Simulation summary

At the PET-MAD-S 1.6 (machine-learned potential) level, Li₃Al₂ in R3̄m ((0001)-plane biaxial strain: +3%) shows an energy relative to the unstrained structure of 10.97 meV/atom and a mean in-plane stress σ_∥ (positive = tensile) of 3.365 GPa. At the PET-OMat-S+D3(BJ) (machine-learned potential) level, MgZnO2 in Cm (+1.5% biaxial strain in the (001) plane) shows an energy relative to the unstrained structure of 2.969 meV/atom and a mean in-plane stress σ_∥ (positive = tensile) of 2.601 GPa. According to r²SCAN, Cu2ZnGeTe4 in I-4 (+1.6% biaxial strain in the (001) plane) has an energy relative to the unstrained structure of 2.922 meV/atom and a mean in-plane stress σ_∥ (positive = tensile) of 1.072 GPa. At the r²SCAN level, SnPbSi₂Ge₄ in I4̄ (+2% (001) biaxial strain, out-of-plane dimension fixed) shows an energy relative to the unstrained structure of 8.444 meV/atom and a mean in-plane stress σ_∥ (positive = tensile) of 2.649 GPa. According to PET-OMAD-S (machine-learned potential), alpha-LiFeO2-type lithium indium oxide (+2.4% (001) biaxial strain, out-of-plane dimension fixed) has an energy relative to the unstrained structure of 11.83 meV/atom and a mean in-plane stress σ_∥ (positive = tensile) of 6.662 GPa. At the MEAM (force field) level, SiC₄ in R3m ((0001)-plane biaxial strain: +2%) shows an energy relative to the unstrained structure of 11.29 meV/atom and a mean in-plane stress σ_∥ (positive = tensile) of 12.16 GPa. According to PBEsol, ZrCo₆Ge₃Si₃ in P6̄m2 ((0001)-plane biaxial strain: +0.8%) has an energy relative to the unstrained structure of 1.743 meV/atom and a mean in-plane stress σ_∥ (positive = tensile) of 2.954 GPa. According to PBE+D3(BJ), BiSbTe₃ in R3m (+3% [112̄0]/[11̄00] shear strain) has an energy relative to the unstrained structure of 2.707 meV/atom and a shear stress τ of 0.876 GPa. At the MACE-MPA-0 (machine-learned potential) level, Fe₇CoPdNi₅ in P4mm ((001)-plane biaxial strain: -1%) shows an energy relative to the unstrained structure of 1.602 meV/atom and a mean in-plane stress σ_∥ (positive = tensile) of -2.260 GPa. At the AM05 level, silicon carbide (SiC) in R3̄m (+0.8% axial strain in the [112̄0] direction) shows an energy relative to the unstrained structure of 0.948 meV/atom and a uniaxial stress σ (positive in tension) of 3.448 GPa. At the EAM (force field) level, Ag₂CuAl in P3m1 (+0.8% axial strain in the [112̄0] direction) shows an energy relative to the unstrained structure of 0.310 meV/atom and a uniaxial stress σ (positive in tension) of 0.776 GPa. At the PET-OMAD-S+D3(BJ) (machine-learned potential) level, 3R-WS2 in R3m (-3% biaxial strain in the (0001) plane) shows an energy relative to the unstrained structure of 32.97 meV/atom and a mean in-plane stress σ_∥ (positive = tensile) of -11.18 GPa. According to MEAM (force field), MnCo in P-6m2 (+3% uniaxial strain along [0001], other dimensions held) has an energy relative to the unstrained structure of 8.075 meV/atom and a uniaxial stress σ (positive in tension) of 7.255 GPa. According to CHGNet 0.3.0 (machine-learned potential), PdNiGeSi in P21/m (+3% biaxial strain in the (001) plane) has an energy relative to the unstrained structure of 4.479 meV/atom and a mean in-plane stress σ_∥ (positive = tensile) of 1.399 GPa. According to PBE, calcite-type zinc carbonate (-3% (101̄0) biaxial strain, out-of-plane dimension fixed) has an energy relative to the unstrained structure of 16.74 meV/atom. According to GFN1-xTB (tight binding), PbSi₅C₆ in P3m1 ((101̄0)-plane biaxial strain: +1.6%) has an energy relative to the unstrained structure of 7.667 meV/atom and a mean in-plane stress σ_∥ (positive = tensile) of 6.178 GPa.